DFT results

Mo3B2 in No. 127, (211) slab | DFT (r2SCAN) | surface energy 2.85 J/m2
ordered Ni3Cd0.5Zn0.5B2 in No. 181 | DFT (r2SCAN) | formation energy -0.22 eV/atom
AgGa6Br6Cl5 in No. 1 | r2SCAN+rVV10 | formation energy -0.89 eV/atom
Ag2BiO4 in No. 88, metal: Ag | DFT (r2SCAN) | reduction limit against Ag 0.26 V | capacity for Ag of the first step of reduction 19 mAh/g | oxidation limit against Ag 0.31 V | capacity for Ag of the first step of oxidation 110 mAh/g